Calculated properties

r2SCAN+rVV10 run on dihafnium sulfide(10-10) surface (P63/mmc) finished: work function Φ = 4.26 eV
DFT (PBE) run on Pt-Zn compound PtZn (Pm-3m), (110) surface plane finished: work function Φ = 4.98 eV
r2SCAN+rVV10 run on Sr-Pd-Bi compound SrPdBi (Pnma), (210) surface plane finished: work function Φ = 3.73 eV
DFT (PBE) run on Hf-Ta compound HfTa (Pm-3m), (110) surface plane finished: work function Φ = 4.14 eV
r2SCAN+rVV10 run on Ge2PtSiTh(100) surface (I4mm) finished: work function Φ = 4.14 eV
DFT (PBE) run on La-Ru compound La3Ru (Pnma), (001) surface plane finished: work function Φ = 2.98 eV
r2SCAN meta-GGA run on tungsten boride (W5B2) (Cmmm), (010) surface plane finished: work function Φ = 4.78 eV
r2SCAN meta-GGA run on Ge3SeTi2(010) surface (Cmcm) finished: work function Φ = 5.12 eV
r2SCAN+rVV10 run on WSe3Cl (P-1), (111) surface finished: work function Φ = 5.25 eV
DFT (PBE) run on palladium boride (Pd2B) (Pnnm), (101) surface plane finished: work function Φ = 5.08 eV
DFT (PBE) run on dilithium peroxide(100) surface (Fm-3m) finished: work function Φ = 6.00 eV
r2SCAN+rVV10 run on B2Mo5Sb(001) surface (I4/mcm) finished: work function Φ = 4.55 eV